DFT results

RuTlF<sub>6</sub> (#166) was studied in r2SCAN+SOC (remark: doubtful), where its hole mass (harmonic mean over directions) equals 2.806 m_e.